First-principles data

When NbVAu2 [P4/mmm] (-0.75% biaxial strain in the (110) plane) is calculated with HSE03, the mean atomic volume is 16 Å3/atom.
We ran rVV10 on GaAlSeS [P3m1, no. 156] and found that its mean atomic volume is 24 Å3/atom.
We ran vdW-DF2 on PdCu$_{4}$In [Cmmm, no. 65] and found that its mean atomic volume is 16 Å3/atom.
When Ca$_{2}$Sn$_{2}$AsP [P4mm, no. 99] is calculated with optB88-vdW, the mean atomic volume is 27 Å3/atom.
We ran SG4 on CdMg$_{2}$Zn$_{2}$STe$_{4}$ [Cm, no. 8] and found that its mean atomic volume is 29 Å3/atom.
When NaAlAsH [P6$_{3}$mc, no. 186] is calculated with PBEsol, the mean atomic volume is 18 Å3/atom.
When Sn2Pb5Si [P3m1] is calculated with HSEsol, the mean atomic volume is 36 Å3/atom.
We ran MS1 on K$_{2}$TaBiO$_{6}$ [Fm-3m, no. 225] and found that its mean atomic volume is 14 Å3/atom.
We ran PBEsol on AlBAs2 [P-4m2] (-1.5% biaxial strain in the (001) plane) and found that its mean atomic volume is 18 Å3/atom.
When PbSi$_{3}$CGe$_{3}$ [Amm2, no. 38] (+2.25% biaxial strain in the (010) plane) is calculated with HSE06, the mean atomic volume is 20 Å3/atom.
We ran HSE06 on IrPt$_{2}$Al$_{2}$ [P-3m1, no. 164] and found that its mean atomic volume is 15 Å3/atom.
We ran HSE06 on InAl$_{2}$P$_{2}$As [I-4m2, no. 119] (-4.5% biaxial strain in the (110) plane) and found that its mean atomic volume is 22 Å3/atom.
We ran SevenNet-0+D3(BJ) (machine-learned potential) on BaBeGeO$_{4}$ [Cm, no. 8] and found that its mean atomic volume is 15 Å3/atom.
We ran r²SCAN+SOC on Ga3Al2P2Sb3 [R3m] and found that its mean atomic volume is 25 Å3/atom.
We ran r2SCAN on ordered Mg$_{0.5}$Zn$_{0.5}$Se [P-4m2, no. 115] (at 1 GPa) and found that its mean atomic volume is 24 Å3/atom.
When Ti$_{2}$TaAl$_{5}$ [Pmmm, no. 47] is calculated with LDA, the mean atomic volume is 15 Å3/atom.